crystal  symmetry  system  method  result
Hf2Cu  I4/mcm  -  PBEsol  logarithmically averaged phonon energy ħω_log 7.8 meV; London penetration depth λL in the clean limit 82 nm; coherence length ξ of the defect-free superconductor 17 nm; superconducting gap anisotropy on the Fermi surface 33 %; electron–phonon coupling constant times mean square phonon energy 140 meV²
Ca3Rh2Ge3  Cmcm  -  r²SCAN  volume per atom 20.8 A^3/atom
Sb2TeI2O15  R3c  element: Sb  r2SCAN+rVV10, harmonic  lowest Γ-point optical phonon frequency (r2SCAN, negative if imaginary) 77 1/cm; r2SCAN frequency of the highest-lying Γ phonon before the LO-TO correction 893 1/cm; minimum r2SCAN phonon frequency at cell-doubling zone-boundary points (negative if imaginary) 39 1/cm; frequency of the leading phonon instability in r²SCAN (negative, 0 if no mode is unstable) 0 1/cm; max. phonon freq. (r2SCAN) 893 1/cm; mode-averaged phonon frequency ω_avg from the r2SCAN meta-GGA 418 1/cm
Li4HgP2  R-3m  -  an optimally tuned hybrid (PBE-based, with a spin-orbit correction)  calculated smallest vertical gap minus fundamental gap at the optimally tuned hybrid level 1.13 eV
DyHgSn  P-62m  -  r²SCAN  volume per atom 25.3 A^3/atom
Zr5Si3B  P6_3/mcm  -  r²SCAN  volume per atom 17.5 A^3/atom
ScRh3H2  R3m  -  r²SCAN  magnetization M 0.00 Bohr magnetons per atom
BaPtPH  P2_13  temperature: 300, carriers: holes, doping: 19  r²SCAN  longitudinal elastic modulus (AMSET input) 121 GPa
Rb2HfBr6  I4/m  -  r2SCAN+rVV10  formation energy -1.86 eV/atom
Nb5Mo2Re  P4/mmm  -  PBE  formation energy -0.16 eV/atom
KInCl  P4/nmm  -  r2SCAN+rVV10, for the best-conducting or the mean polarisation  lowest plasmon energy (best-conducting or mean polarization) 4.36 eV
AgSc2O4H  R-3m  -  r2SCAN+rVV10  volume per atom 11.8 A^3/atom